one Ru atom on a free-standing pristine WSe2 monolayer with the trigonal prismatic 1H structure, at the transition state for passing through by r2SCAN+rVV10 -> energy cost of deforming the sheet 6.35 eV
Al1 Hf1 in Cmcm, no. 63, stoichiometric crystal by r2SCAN + transition-state theory with r2SCAN vibrations (remark: this method missed its lab check on diffusion in compounds; a lower path may exist) -> local Arrhenius slope at 300 °C, as an activation energy, of the net-transport (not tracer) diffusivity of Hf in the a direction 4.81 eV, lg D of Hf parallel to a at 100 °C, mass-transport diffusivity rather than tracer diffusivity, D in cm² s⁻¹ -64.8, lg D of Hf parallel to a at 300 °C, mass-transport diffusivity rather than tracer diffusivity, D in cm² s⁻¹ -42.1, lg D of Hf parallel to a at 400 °C, mass-transport diffusivity rather than tracer diffusivity, D in cm² s⁻¹ -35.8, pre-exponential factor of the net-transport (not tracer) diffusion coefficient of Hf along a 1 cm²/s, ΔV* for Hf diffusion ∥ a (net transport, not tracer) 0.80 atomic volumes
pristine tungsten (110) substrate, N atom (bonded to 2 C and Si, and to W of the surface; one of 2 alike) of intact adsorbed SiMe2(NMe2)2, coverage 0.88 per nm² by r2SCAN ΔSCF on r2SCAN+rVV10 geometries (remark: its lab check passed, but had no case like this; at best metastable, as a reacted form is lower) -> E_B(N 1s) (E_F = 0, calibrated to one experimental line) 399.87 eV
amorphous Al2O3 with 7.2 OH per nm², surface O atom (bonded to H, and to Si of the adsorbate; donating an H bond to O; 0.1 Å below the adsorbate-free surface's top heavy atom) beside reacted SiBr4 (split into Br3HOSi (with OH from the slab, with no bond to the surface) and Br (on Al)), coverage 0.90 per nm² by PBEsol ΔSCF on r2SCAN+rVV10 geometries (remark: its lab check passed, but had no case like this; one small patch, and a learned potential made the glass; the surface is metastable, as it has a lower form; other products may be lower) -> O 1s core-level binding energy (CLBE, from the surface's pre-adsorption vacuum level, aligned to one measured peak) 537.03 eV, ΔE_B(O 1s) relative to the substrate line 0.99 eV
dehydrated a-SiO2 (strained, exposed Si sites, 1.4 free OH nm⁻²), surface Si atom (bonded to 3 O, and to N of the adsorbate; 1.4 Å below the adsorbate-free surface's top heavy atom) beside reacted Mo(NMe2)4 (split into C6H18MoN3 (on O) and C2H6N (on Si)), coverage 0.69 per nm² by r2SCAN on r2SCAN+rVV10 geometries (remark: one small patch, and a learned potential made the glass; the surface is metastable, as it has a lower form; other products may be lower) -> net Bader charge of the silicon atom in the ground state 3.19 e
gas-phase dissociation InMe2(vinyl)⁻ → InMe(vinyl) + CH3⁻ by ωB97M-V//ωB97X-D3(BJ) (remark: not checked against measurements) -> ΔE of dissociation at 0 K 3.02 eV
H atom transfer from adsorbed CH3CHC to the Si-terminated NiSi2(111) surface, leaving CH2CHC* by rev-vdW-DF2 -> transition-state C–H bond length for the bond being broken 1.53 angstrom, absolute value of the transition-state imaginary frequency, frozen slab 871 cm^-1, net QTAIM charge on the adsorbate in the transition state -1.57 e, zero-point vibrational energy correction to the forward reaction barrier -0.17 eV
amorphous In-Ga-Zn oxide (In:Ga:Zn = 1:1:4), O atom (neighbours Ga at 1.85 Å (which has 4 O), Zn at 2.01 Å (4 O), Zn at 2.01 Å (5 O), Zn at 2.03 Å (4 O)), defect-free, quenched sample 4, 1 eV broadening, energy scale calibrated to ZnO's measured peak by LAK with a full core hole on r2SCAN geometries (remark: not checked against measurements; a learned potential made the glass) -> σ_peak (O K-edge absorption, 1st of 2 peaks) 1.02 Mb, cross section at the 2nd of 2 maxima in the O K-edge NEXAFS 1.05 Mb
diamond-cubic Ge in Fd-3m, no. 227, substitutional Cu, net spin 2 μB at charge -1 and 1 μB at charge -2 by HISS (remark: the spin is unsure; from an extrapolated curve; such barriers missed their lab check, and real ones can be far lower) -> ΔE_b for electron capture, q = -1 (classical, from potential energy curves along the configuration coordinate) 0.60 eV
single Ag atom on freestanding 1T-ZrS2 monolayer with one S vacancy in the top S layer, where it lands from below by r2SCAN+rVV10 (remark: this method missed its lab check) -> out-of-plane position relative to the sheet centre plane -2.75 angstrom
clean TiN(100) surface, ordered monolayer of the phosphonic acid C8H19O3P (R-PO(OH)2 → RPO3H* + ½ H2, R = octyl), 3.74 molecules per nm², 1 per cell by rev-vdW-DF2 (remark: this kind of calculation missed its lab check) -> film thickness from the topmost atom of the uncoated substrate to the topmost atom of the monolayer, ignoring hydrogen 9.6 angstrom
polar o-Hf0.5Zr0.5O2 with 6.25% of the cations replaced by Y and 1.56% of the O sites left vacant as compensation, stress-free, one quasi-random Hf15Zr15Y2O63 cell by hybrid DFT (HSE06) -> direction-averaged clamped-strain static permittivity 22.7, long-axis (a) static dielectric constant, strain-clamped 19.6, κ along b (static, fixed strain) 23.9, ε_c at fixed strain (static, polar axis) 24.6
clean (111) surface of copper, reaction HfCl4 → HfCl3* + Cl* at a full inhibitor layer of butylamine (bound by BuNH2 → C4H10N* + ½ H2; 6.1 per nm²), 1.48 nm² cell by rev-vdW-DF2//r2SCAN+rVV10 (remark: not checked against measurements; a product has no bond to the surface, and might desorb; includes a rearrangement of the surface; the inhibitors move aside, over an unknown barrier) -> adsorbed-product state energy with respect to the isolated reactants -0.91 eV
Zr-doped antipolar orthorhombic Pbca HfO2 with 25% of the cation sites occupied by Zr, stress-free, one quasi-random Hf24Zr8O64 cell by r2SCAN+rVV10 (remark: not checked against measurements) -> ΔE vs. Pca2_1 -18.3 meV per formula unit
gas-phase reaction SiH3Et → SiH2Et + H by r2SCAN-D4//PBE0-D3(BJ) -> reaction enthalpy for bond cleavage at 298 K 368.7 kJ/mol
polar o-HfO2 co-doped with cation-site Nb (12.5%) and anion-site N (6.25%), stress-free, one quasi-random Hf28Nb4O60N4 cell by DFT (LDA) (remark: not checked against measurements) -> arithmetic mean of the Voigt and Reuss bulk moduli 242 GPa, Hill shear modulus, G_H 120 GPa